Simulation summary

compound, symmetry, system, theory, remark, result
amorphous oxide with a metal composition of In:Ga:Zn = 2:2:1, -, "O atom (bonded to 3 In and 1 Zn; to 3 In without the defect; 3.78 Å from the defect) at interstitial H (charge -1; as H on metal; nearest metals Zn at 1.6 Å, In at 2.1 Å, Ga at 2.7 Å, In at 2.8 Å and In at 3.3 Å)", LAK on r²SCAN geometries, such values missed their lab check; a learned potential made the glass; usually not the lowest form at this charge; includes a lasting rearrangement of the glass, C_Q (e²qQ/h) of ¹⁷O -3.04 MHz
beta-N4Si3, P63/m, "vacancy–H complex (V_N–H_i), charge -3, spin 1/2, on the N site with 3 Si at a mean 1.74 Å, about Cs symmetry, nucleus: Si with 4 N at 1.69 to 1.77 Å, 3.41 Å from the atom with the most spin", r²SCAN on HSE06 geometries, -, N↑ − N↓ in the atom's Voronoi cell 0.015 electrons